rMS-RPBEl gives the (112̄0) face of As1 Na1 Te2 Zr2 in R3̄m (film thickness 7.9 Å) a work function φ of 3.9 eV.

HISS predicts that the (10-10) surface of Cu2Al in P-3m1 (3.6 Å film) has a work function φ of 3.8 eV.